Computed values

triclinic C7H12O4 [P-1]
functional: r2SCAN+rVV10 shifted to the HSE06 gap
long-wavelength refractive index: 1.59
high-frequency dielectric constant ε∞: 2.53
refractive index n (λ = 589 nm): 1.61
static electronic birefringence: 0.101
589 nm birefringence: 0.105
Abbe's number: 64

monoclinic calcium scandium selenide CaSc2Se4 [P2/m]
functional: r2SCAN+rVV10 shifted to the HSE06 gap
long-wavelength refractive index: 2.61
high-frequency dielectric constant ε∞: 6.81
refractive index n (λ = 589 nm): 2.91
static electronic birefringence: 0.200
589 nm birefringence: 0.365
direct absorption onset at α = 1 μm⁻¹: 2.64 eV

tetragonal dysprosium silver fluoride DyAg5F8 [I-4]
functional: r2SCAN shifted to the HSE06 gap
long-wavelength refractive index: 1.79
high-frequency dielectric constant ε∞: 3.19
refractive index n (λ = 589 nm): 1.82
static electronic birefringence: 0.005
589 nm birefringence: 0.010
direct absorption onset at α = 1 μm⁻¹: 3.28 eV

hexagonal intermetallic Rb4KNaBi2 [P-6m2]
functional: r2SCAN+rVV10 shifted to the HSE06 gap
long-wavelength refractive index: 2.82
high-frequency dielectric constant ε∞: 7.97
refractive index n (λ = 589 nm): 3.23
static electronic birefringence: 0.016
589 nm birefringence: 0.306
direct absorption onset at α = 1 μm⁻¹: 0.61 eV

Na3GdI6 [C2]
functional: r2SCAN+rVV10 shifted to the HSE06 gap
long-wavelength refractive index: 1.87
high-frequency dielectric constant ε∞: 3.49
refractive index n (λ = 589 nm): 1.91
static electronic birefringence: 0.005
589 nm birefringence: 0.006
Abbe's number: 26

tetragonal BaGeP2 [I-42d]
functional: r2SCAN+rVV10 shifted to the HSE06 gap
long-wavelength refractive index: 3.10
high-frequency dielectric constant ε∞: 9.61
refractive index n (λ = 589 nm): 3.69
static electronic birefringence: 0.369
589 nm birefringence: 0.354
direct absorption onset at α = 1 μm⁻¹: 2.10 eV

triclinic silver indium selenide AgIn3Se5 [P1]
functional: r2SCAN+rVV10 shifted to the HSE06 gap
long-wavelength refractive index: 2.70
high-frequency dielectric constant ε∞: 7.30
refractive index n (λ = 589 nm): 2.98
static electronic birefringence: 0.041
589 nm birefringence: 0.073
direct absorption onset at α = 1 μm⁻¹: 1.45 eV

monoclinic Ca2ZnSbP [P2_1/m]
functional: r2SCAN+rVV10 shifted to the HSE06 gap
long-wavelength refractive index: 3.05
high-frequency dielectric constant ε∞: 9.30
refractive index n (λ = 589 nm): 4.06
static electronic birefringence: 0.395
589 nm birefringence: 0.791
direct absorption onset at α = 1 μm⁻¹: 1.98 eV

trigonal barium iridium oxide Ba5Ir2O9 [P321]
functional: r2SCAN shifted to the HSE06 gap
long-wavelength refractive index: 2.29
high-frequency dielectric constant ε∞: 5.24
refractive index n (λ = 589 nm): 2.38
static electronic birefringence: 0.414
589 nm birefringence: 0.837
direct absorption onset at α = 1 μm⁻¹: 1.68 eV

In2SnS4 [Pnma]
functional: r2SCAN shifted to the HSE06 gap
long-wavelength refractive index: 2.88
high-frequency dielectric constant ε∞: 8.31
refractive index n (λ = 589 nm): 3.35
static electronic birefringence: 0.081
589 nm birefringence: 0.112
direct absorption onset at α = 1 μm⁻¹: 1.98 eV

monoclinic K2CuAsCl6 [C2]
functional: r2SCAN+rVV10 shifted to the HSE06 gap
long-wavelength refractive index: 2.09
high-frequency dielectric constant ε∞: 4.38
refractive index n (λ = 589 nm): 2.25
static electronic birefringence: 0.122
589 nm birefringence: 0.200
direct absorption onset at α = 1 μm⁻¹: 2.91 eV

monoclinic rubidium protactinium fluoride Rb4PaF10 [C2/m]
functional: r2SCAN shifted to the HSE06 gap
long-wavelength refractive index: 1.47
high-frequency dielectric constant ε∞: 2.16
refractive index n (λ = 589 nm): 1.48
static electronic birefringence: 0.078
589 nm birefringence: 0.094
Abbe's number: 43

Mg2FeTa2O8 [C2/c]
functional: r2SCAN+U shifted to the HSE06 gap
long-wavelength refractive index: 2.02
high-frequency dielectric constant ε∞: 4.06
refractive index n (λ = 589 nm): 2.06
static electronic birefringence: 0.049
589 nm birefringence: 0.052
Abbe's number: 29

GaOBr [Pca21]
functional: r2SCAN+rVV10 shifted to the HSE06 gap
long-wavelength refractive index: 1.81
high-frequency dielectric constant ε∞: 3.28
refractive index n (λ = 589 nm): 1.85
static electronic birefringence: 0.181
589 nm birefringence: 0.198
Abbe's number: 29

monoclinic mercury gold selenide HgAuSe [C2/m]
functional: r2SCAN+rVV10 shifted to the HSE06 gap
long-wavelength refractive index: 3.41
high-frequency dielectric constant ε∞: 11.6
refractive index n (λ = 589 nm): 4.21
static electronic birefringence: 0.860
589 nm birefringence: 1.999
direct absorption onset at α = 1 μm⁻¹: 0.89 eV

monoclinic SrSi(AsO4)2 [C2/m]
functional: r2SCAN shifted to the HSE06 gap
long-wavelength refractive index: 1.72
high-frequency dielectric constant ε∞: 2.96
refractive index n (λ = 589 nm): 1.74
static electronic birefringence: 0.050
589 nm birefringence: 0.051
Abbe's number: 60

tetragonal RbAl(NH2)4 [P4/n]
functional: r2SCAN+rVV10 shifted to the HSE06 gap
long-wavelength refractive index: 1.64
high-frequency dielectric constant ε∞: 2.70
refractive index n (λ = 589 nm): 1.66
static electronic birefringence: 0.022
589 nm birefringence: 0.026
Abbe's number: 48

hexagonal BaSnGe3O9 [P-6c2]
functional: r2SCAN shifted to the HSE06 gap
long-wavelength refractive index: 1.70
high-frequency dielectric constant ε∞: 2.90
refractive index n (λ = 589 nm): 1.72
static electronic birefringence: 0.004
589 nm birefringence: 0.004
Abbe's number: 49

Rb2Li14Sn3O14 [Immm]
functional: r2SCAN shifted to the HSE06 gap
long-wavelength refractive index: 1.73
high-frequency dielectric constant ε∞: 2.98
refractive index n (λ = 589 nm): 1.75
static electronic birefringence: 0.009
589 nm birefringence: 0.010
Abbe's number: 45

triclinic AgBi6O4(PO4)4 [P-1]
functional: r2SCAN shifted to the HSE06 gap
long-wavelength refractive index: 2.09
high-frequency dielectric constant ε∞: 4.39
refractive index n (λ = 589 nm): 2.25
static electronic birefringence: 0.108
589 nm birefringence: 0.415
direct absorption onset at α = 1 μm⁻¹: 1.95 eV

LiIrF5 [C2/c]
functional: r2SCAN shifted to the HSE06 gap
long-wavelength refractive index: 1.67
high-frequency dielectric constant ε∞: 2.80
refractive index n (λ = 589 nm): 1.75
static electronic birefringence: 0.021
589 nm birefringence: 0.033
direct absorption onset at α = 1 μm⁻¹: 2.33 eV

Na4Y3NpS8 [R-3m]
functional: r2SCAN shifted to the HSE06 gap
long-wavelength refractive index: 2.26
high-frequency dielectric constant ε∞: 5.09
refractive index n (λ = 589 nm): 2.51
static electronic birefringence: 0.211
589 nm birefringence: 0.458
direct absorption onset at α = 1 μm⁻¹: 1.90 eV

triclinic CaFeV(P2O7)2 [P1]
functional: r2SCAN+U shifted to the HSE06 gap
long-wavelength refractive index: 1.70
high-frequency dielectric constant ε∞: 2.90
refractive index n (λ = 589 nm): 1.74
static electronic birefringence: 0.049
589 nm birefringence: 0.060
direct absorption onset at α = 1 μm⁻¹: 2.61 eV

monoclinic C4H10Cl4MoO2 [Cc]
functional: r2SCAN+rVV10 shifted to the HSE06 gap
long-wavelength refractive index: 1.78
high-frequency dielectric constant ε∞: 3.18
refractive index n (λ = 589 nm): 1.74
static electronic birefringence: 0.090
589 nm birefringence: 0.047
direct absorption onset at α = 1 μm⁻¹: 1.71 eV